Relaxed structures from a DFT study of the reaction O-SiHCl2* + O3 → O-SiCl2(OOOH)* (oxidant's insertion; following O-H* + SiHCl3 → O-SiHCl2* + HCl; the grafted Si is bonded to one O of the surface) on α-cristobalite SiO2(101) with 4.9 single silanols per nm²

They can include metastable forms and reference structures, such as a clean host or a free molecule. Learned potentials proposed many of the starting structures, and made any amorphous part.

A slab (Cl2H16O67Si33), relaxed in r2SCAN+rVV10 with the first 40 atoms held:
118
Lattice="12.8567 0 0 -2.0524 12.6918 0 0 0 27.5" pbc="T T F"
H 7.08 2.814 6
H 3.353 5.987 6
H -0.375 9.16 6
H 8.755 12.333 6
H 1.73 0.184 6.474
H 10.859 3.357 6.474
H 7.132 6.53 6.474
H 3.405 9.703 6.474
O 5.86 1.102 7.332
O 2.133 4.275 7.332
O 11.262 7.448 7.332
O 7.535 10.621 7.332
Si 6.589 2.542 7.355
Si 2.862 5.715 7.355
Si -0.866 8.888 7.355
Si 8.264 12.061 7.355
Si 2.254 0.294 7.843
O 9.266 0.518 7.774
Si 11.383 3.467 7.843
O 5.539 3.691 7.774
Si 7.656 6.64 7.843
O 1.812 6.864 7.774
Si 3.929 9.813 7.843
O 10.942 10.037 7.774
O 0 2.816 7.898
O 9.129 5.989 7.898
O 5.402 9.162 7.898
O 1.675 12.335 7.898
Si 5.232 0.017 8.345
O 2.383 1.84 8.29
Si 1.505 3.19 8.345
O 11.512 5.013 8.29
Si 10.634 6.363 8.345
O 7.785 8.186 8.29
Si 6.907 9.536 8.345
O 4.058 11.358 8.29
O 7.806 2.577 8.414
O 4.078 5.75 8.414
O 0.351 8.923 8.414
O 9.48 12.096 8.414
Si 9.108 1.722 8.846
O 10.409 2.677 8.865
Si 5.378 4.891 8.853
O 6.679 5.848 8.863
Si 1.649 8.065 8.854
O 2.952 9.021 8.864
Si 10.778 11.237 8.852
O -0.774 12.191 8.865
O 5.238 0.643 9.832
O 1.534 3.836 9.822
O 10.659 7.015 9.818
O 6.92 10.171 9.828
O 8.937 1.147 10.348
O 5.199 4.301 10.346
O 10.559 10.665 10.345
O 1.453 7.495 10.353
O 0.124 2.152 11.245
O 9.2 5.364 11.23
Si 4.597 0.428 11.294
Si 0.879 3.585 11.27
Si 9.992 6.777 11.263
O 5.486 8.54 11.306
Si 6.275 9.947 11.287
O 1.761 11.706 11.326
O 3.595 1.642 11.638
O -0.159 4.776 11.605
O 8.981 7.987 11.603
O 5.265 11.172 11.606
Si 9.457 1.387 11.86
Si 5.691 4.53 11.874
Si 1.946 7.678 11.886
Si 11.079 10.849 11.868
O -0.31 10.203 12.033
O 10.913 0.756 12.128
O 7.162 3.909 12.116
O 3.418 7.06 12.091
O 9.558 2.949 12.233
O 5.816 6.098 12.217
O 2.057 9.239 12.297
O -1.631 12.41 12.256
O 5.799 0.476 12.384
Si 12.47 1.108 12.382
O 2.04 3.626 12.394
Si 8.7 4.314 12.364
O 11.159 6.78 12.384
Si 4.954 7.453 12.395
O 7.455 9.998 12.393
Si 1.212 10.61 12.388
Si -0.386 5.906 12.746
Si 5.069 12.317 12.72
O 8.422 0.589 12.831
Si 3.365 2.781 12.773
O 4.645 3.764 12.842
O 0.897 6.887 12.834
Si 8.755 9.103 12.76
O 10.041 10.084 12.844
O -0.171 1.78 13.846
O 8.917 4.982 13.832
O 1.383 11.3 13.85
O 5.086 8.046 13.893
H 0.715 1.704 14.223
O 3.008 2.109 14.208
H 9.814 4.93 14.19
O -0.753 5.202 14.167
H 5.972 8.193 14.245
O 8.392 8.388 14.171
O 4.913 11.61 14.166
H 8.746 7.509 14.343
H 7.424 12.334 14.342
H -0.321 4.369 14.385
H 3.613 1.456 14.578
H 1.593 10.744 14.606
O 7.817 12.223 15.23
Si 4.616 11.816 15.726
Cl 5.732 0.915 16.001
O 8.913 0.115 16.052
Cl 3.445 10.319 16.428
O 5.995 11.707 16.613
